Computed values

HSE06 on r2SCAN+rVV10 geometries run on tetragonal (P42/nmc) ZrO2 with Gd on 3.12% of the cation sites and Nb on 3.12% of the cation sites, stress-free, one quasi-random Zr30GdNbO64 cell (remark: the same calculation in r2SCAN+rVV10 missed its lab check) finished: relative energy (polar Pca2_1 phase = 0) = 23.7 meV per formula unit
DFT (PBEsol) run on monoclinic (P21/c) Hf0.5Zr0.5O2 with La on 6.25% of the cation sites, Si on 3.12% of the cation sites and compensating vacancies on 1.56% of the O sites, stress-free, one quasi-random Zr15Hf14La2SiO63 cell (remark: not checked against measurements) finished: relative energy (polar Pca2_1 phase = 0) = -32.8 meV per formula unit
HSE06 on r2SCAN+rVV10 geometries run on Gd-substituted m-phase HfO₂ (P21/c) with a Gd cation fraction of 12.5% and a compensating O-vacancy fraction of 3.12%, stress-free, one quasi-random Hf28Gd4O62 cell (remark: not checked against measurements) finished: relative energy (polar Pca2_1 phase = 0) = -39.7 meV per formula unit
DFT-LDA run on tetragonal (P42/nmc) Hf0.5Zr0.5O2 with Al on 6.25% of the cation sites, Ce on 3.12% of the cation sites and compensating vacancies on 1.56% of the O sites, stress-free, one quasi-random Zr15Hf14Al2CeO63 cell (remark: the same calculation in r2SCAN+rVV10 missed its lab check; the tetragonal cell is distorted, and is tetragonal only on average) finished: relative energy (polar Pca2_1 phase = 0) = -20.8 meV per formula unit
DFT (PBEsol) run on tetragonal (P42/nmc) phase of ZrO₂ doped with Ca on 9.38% of cation sites, with 4.69% of the O sites vacant for charge compensation, stress-free, one quasi-random Zr29Ca3O61 cell (remark: the same calculation in r2SCAN+rVV10 missed its lab check; the polar phase is strongly distorted) finished: relative energy (polar Pca2_1 phase = 0) = -53.1 meV per formula unit
DFT (PBEsol) run on Ca-substituted m-phase Hf₀.₅Zr₀.₅O₂ (P21/c) with a Ca cation fraction of 6.25% and a compensating O-vacancy fraction of 3.12%, stress-free, one quasi-random Hf15Zr15Ca2O62 cell (remark: not checked against measurements) finished: relative energy (polar Pca2_1 phase = 0) = -41.7 meV per formula unit
HSE06 on r2SCAN+rVV10 geometries run on Sb-doped antipolar orthorhombic Pbca ZrO₂ with 6.25% Sb on the cation sites and 1.56% charge-compensating O vacancies on the O sites, stress-free, one quasi-random Zr30Sb2O63 cell (remark: not checked against measurements) finished: relative energy (polar Pca2_1 phase = 0) = 3.7 meV per formula unit
DFT (PBEsol) run on aluminum and fluorine co-doped monoclinic HfO₂ (P21/c) with cation-site and anion-site dopant fractions of 3.12% and 1.56% respectively, stress-free, one quasi-random Hf31AlO63F cell (remark: not checked against measurements) finished: relative energy (polar Pca2_1 phase = 0) = -60.0 meV per formula unit
r2SCAN+rVV10 run on antipolar orthorhombic (Pbca) Hf0.5Zr0.5O2 with Te on 12.5% of the cation sites, stress-free, one quasi-random Hf14Zr14Te4O64 cell (remark: not checked against measurements) finished: relative energy (polar Pca2_1 phase = 0) = 10.7 meV per formula unit
HSE06 on r2SCAN+rVV10 geometries run on antipolar orthorhombic (Pbca) HfO2 with Y on 3.12% of the cation sites and Nb on 3.12% of the cation sites, stress-free, one quasi-random Hf30YNbO64 cell (remark: not checked against measurements) finished: relative energy (polar Pca2_1 phase = 0) = -12.9 meV per formula unit
DFT-LDA run on sub-stoichiometric tetragonal Hf₀.₅Zr₀.₅O₂ (P42/nmc) with 3.12% uncompensated vacancies on O sites, stress-free, one quasi-random Hf16Zr16O62 cell (remark: the same calculation in r2SCAN+rVV10 missed its lab check) finished: relative energy (polar Pca2_1 phase = 0) = 30.7 meV per formula unit
DFT (PBEsol) run on boron-doped o-HfO₂ (Pbcn), dopant content 6.25% of cation sites, compensating oxygen-vacancy content 1.56% of oxygen sites, stress-free, one quasi-random Hf30B2O63 cell (remark: not checked against measurements) finished: relative energy (polar Pca2_1 phase = 0) = 99.6 meV per formula unit
HSE06 on r2SCAN+rVV10 geometries run on scandium-doped o-Hf₀.₅Zr₀.₅O₂ (Pbcn), dopant content 6.25% of cation sites, compensating oxygen-vacancy content 1.56% of oxygen sites, stress-free, one quasi-random Hf15Zr15Sc2O63 cell (remark: not checked against measurements) finished: relative energy (polar Pca2_1 phase = 0) = 42.5 meV per formula unit
DFT (PBEsol) run on Lu-doped antipolar orthorhombic Pbca HfO₂ with 12.5% Lu on the cation sites and 3.12% charge-compensating O vacancies on the O sites, stress-free, one quasi-random Hf28Lu4O62 cell (remark: not checked against measurements) finished: relative energy (polar Pca2_1 phase = 0) = -3.9 meV per formula unit
r2SCAN+rVV10 run on P21/c monoclinic phase of HfO₂ with Al dopants on 12.5% of cation sites and Nb co-dopants on 12.5%, stress-free, one quasi-random Hf24Al4Nb4O64 cell (remark: not checked against measurements) finished: relative energy (polar Pca2_1 phase = 0) = -52.7 meV per formula unit
DFT-LDA run on C-doped tetragonal Hf₀.₅Zr₀.₅O₂ (P42/nmc) with 6.25% of the cation sites substituted, stress-free, one quasi-random Hf15Zr15C2O64 cell (remark: the same calculation in r2SCAN+rVV10 missed its lab check; the tetragonal cell is distorted, and is tetragonal only on average) finished: relative energy (polar Pca2_1 phase = 0) = 10.0 meV per formula unit
r2SCAN+rVV10 run on monoclinic (P21/c) HfO2 with La on 12.5% of the cation sites, Ce on 6.25% of the cation sites and compensating vacancies on 3.12% of the O sites, stress-free, one quasi-random Hf26La4Ce2O62 cell (remark: not checked against measurements; the polar phase is strongly distorted) finished: relative energy (polar Pca2_1 phase = 0) = 40.3 meV per formula unit
HSE06 on r2SCAN+rVV10 geometries run on antipolar orthorhombic (Pbca) ZrO2 with Al on 3.12% of the cation sites, Sc on 3.12% of the cation sites and compensating vacancies on 1.56% of the O sites, stress-free, one quasi-random Zr30AlScO63 cell (remark: not checked against measurements) finished: relative energy (polar Pca2_1 phase = 0) = -2.2 meV per formula unit
r2SCAN+rVV10 run on tetragonal (P42/nmc) ZrO2 with Y on 12.5% of the cation sites and compensating vacancies on 3.12% of the O sites, with the dopants filling adjacent cation planes in turn, normal to the polar phase's a axis, stress-free, Zr28Y4O62 cell (remark: this method missed its lab check; the polar phase is strongly distorted) finished: relative energy (polar Pca2_1 phase = 0) = -39.8 meV per formula unit
r2SCAN+rVV10 run on monoclinic (P21/c) ZrO2 with Sr on 3.12% of the cation sites and compensating vacancies on 1.56% of the O sites, stress-free, one quasi-random Zr31SrO63 cell (remark: not checked against measurements) finished: relative energy (polar Pca2_1 phase = 0) = -22.3 meV per formula unit
DFT-LDA run on tetragonal (P42/nmc) phase of ZrO₂ doped with Gd on 12.5% of cation sites, with 3.12% of the O sites vacant for charge compensation, stress-free, one quasi-random Zr28Gd4O62 cell (remark: the same calculation in r2SCAN+rVV10 missed its lab check; a more distorted form of the stress-free polar phase is lower) finished: relative energy (polar Pca2_1 phase = 0) = -73.1 meV per formula unit
DFT-LDA run on oxygen-deficient antipolar Pbca ZrO₂ with cation fractions of 3.12% La and 3.12% Gd compensated by vacancies at 1.56% of the oxygen positions, stress-free, one quasi-random Zr30LaGdO63 cell (remark: not checked against measurements) finished: relative energy (polar Pca2_1 phase = 0) = -11.1 meV per formula unit
DFT-LDA run on monoclinic (P21/c) ZrO2 with Ge on 3.12% of the cation sites and uncompensated vacancies on 1.56% of the O sites, stress-free, one quasi-random Zr31GeO63 cell (remark: not checked against measurements) finished: relative energy (polar Pca2_1 phase = 0) = -28.6 meV per formula unit
DFT-LDA run on yttrium and tantalum co-doped tetragonal-phase Hf₀.₅Zr₀.₅O₂ (P42/nmc), at 6.25% and 6.25% of cation sites, respectively, stress-free, one quasi-random Hf14Zr14Y2Ta2O64 cell (remark: the same calculation in r2SCAN+rVV10 missed its lab check) finished: relative energy (polar Pca2_1 phase = 0) = 25.1 meV per formula unit
HSE06 on r2SCAN+rVV10 geometries run on Cd-doped antipolar orthorhombic Pbca Hf₀.₅Zr₀.₅O₂ with 9.38% Cd on the cation sites and 4.69% charge-compensating O vacancies on the O sites, stress-free, one quasi-random Zr15Hf14Cd3O61 cell (remark: not checked against measurements; the polar phase is strongly distorted; a more distorted form of the stress-free polar phase is lower) finished: relative energy (polar Pca2_1 phase = 0) = -18.0 meV per formula unit
HSE06 on r2SCAN+rVV10 geometries run on monoclinic (P21/c) Hf0.5Zr0.5O2 with Er on 12.5% of the cation sites and compensating vacancies on 3.12% of the O sites, stress-free, one quasi-random Hf14Zr14Er4O62 cell (remark: not checked against measurements) finished: relative energy (polar Pca2_1 phase = 0) = -40.4 meV per formula unit
r2SCAN+rVV10 run on tetragonal (P42/nmc) phase of HfO₂ doped with Ca on 6.25% of cation sites, with 3.12% of the O sites vacant for charge compensation, stress-free, one quasi-random Hf30Ca2O62 cell (remark: this method missed its lab check; the tetragonal cell is distorted, and is tetragonal only on average) finished: relative energy (polar Pca2_1 phase = 0) = -10.1 meV per formula unit
r2SCAN+rVV10 run on Ta:ZrO₂, tetragonal P42/nmc, 12.5% cation-site substitution with 3.12% cation-site vacancies as charge compensation, stress-free, one quasi-random Zr27Ta4O64 cell (remark: this method missed its lab check) finished: relative energy (polar Pca2_1 phase = 0) = 21.5 meV per formula unit
r2SCAN+rVV10 run on Ca-doped antipolar orthorhombic Pbca ZrO₂ with 6.25% Ca on the cation sites and 3.12% charge-compensating O vacancies on the O sites, stress-free, one quasi-random Zr30Ca2O62 cell (remark: not checked against measurements; the polar phase is strongly distorted) finished: relative energy (polar Pca2_1 phase = 0) = -13.7 meV per formula unit
DFT (r2SCAN) run on tetragonal (P42/nmc) HfO2 with Al on 12.5% of the cation sites and compensating vacancies on 3.12% of the O sites, with the dopants clustered on neighbouring sites, stress-free, Hf28Al4O62 cell (remark: the same calculation in r2SCAN+rVV10 missed its lab check; the tetragonal cell is distorted, and is tetragonal only on average) finished: relative energy (polar Pca2_1 phase = 0) = -1.7 meV per formula unit
r2SCAN+rVV10 run on tetragonal (P42/nmc) phase of HfO₂ doped with Sm on 18.8% of cation sites, with 4.69% of the O sites vacant for charge compensation, stress-free, one quasi-random Hf26Sm6O61 cell (remark: this method missed its lab check; the polar phase is strongly distorted; the tetragonal cell is distorted, and is tetragonal only on average; nearer to cubic than to tetragonal) finished: relative energy (polar Pca2_1 phase = 0) = -71.0 meV per formula unit
DFT (PBEsol) run on Be-substituted m-phase ZrO₂ (P21/c) with a Be cation fraction of 6.25% and a compensating O-vacancy fraction of 3.12%, stress-free, one quasi-random Zr30Be2O62 cell (remark: not checked against measurements) finished: relative energy (polar Pca2_1 phase = 0) = -58.6 meV per formula unit